Formula	Space group	Functional	Mass density [g cm⁻³]	Average nearest-neighbor distance ⟨d_NN⟩ [Å]	a-axis lattice constant [Å]	b lattice parameter [Å]	Lattice parameter c [Å]	Interaxial angle β in the conventional cell [°]
GeCO₄	C2, monoclinic	DFT-PBE	3.503	1.484	4.599	7.879	7.785	92.61